Simulation summary

crystal, lab value, theory, result
skutterudite CeRu4P12, a = 8.038 Å (filled skutterudite), LDA, unit cell dimension a 7.969 Å
cadmium silicon diphosphide chalcopyrite, "a = 5.678, c = 10.431 Å (chalcopyrite, 298 K)", HSEsol, unit cell dimension a 5.638 Å; unit cell dimension c 10.447 Å